Experimentally, unstrained WSe2 (P63/mmc) has a refractive index of 4.5. We ran PBE+D3(BJ) on 2H-tungsten(IV) selenide (-4.5% biaxial strain in the (0001) plane) and found that its lowest zone-centre optic mode frequency (negative when imaginary) is 29.00 1/cm, its direction-averaged optical dielectric constant is 13.58 and its polarization-averaged long-wavelength refractive index is 3.685. When Sc4InN5 in I4/m is calculated with MACE-MPA-0 (machine-learned potential), the lowest zone-centre optic mode frequency (negative when imaginary) is 163.1 1/cm. We ran PET-OMat-S+D3(BJ) (machine-learned potential) on InBAl2P4 in Pm (on the lattice of InBAl2As4) and found that its lowest zone-centre optic mode frequency (negative when imaginary) is 88.49 1/cm. We ran r2SCAN on InY3C in Pm-3m and found that its lowest zone-centre optic mode frequency (negative when imaginary) is 99.97 1/cm. When PdIn2 in R3m is calculated with SevenNet-0 (machine-learned potential), the lowest zone-centre optic mode frequency (negative when imaginary) is 70.03 1/cm. We ran rigid-ion Morse (force field) on ordered Sn0.5Si0.5O2 in Cmmm (+0.5% biaxial strain in the (010) plane) and found that its lowest zone-centre optic mode frequency (negative when imaginary) is -226.5 1/cm. We ran PBE on CuPt3 in Pmmm and found that its lowest zone-centre optic mode frequency (negative when imaginary) is 65.37 1/cm. We ran optB88-vdW on Ti2Co in Fm-3m and found that its lowest zone-centre optic mode frequency (negative when imaginary) is 228.6 1/cm.